formula & method & vertical distance between the layers' facing surface atoms [Å] \\
\hline
two-layer V$_2$NiSe$_4$ & r2SCAN+rVV10 & 3.04 \\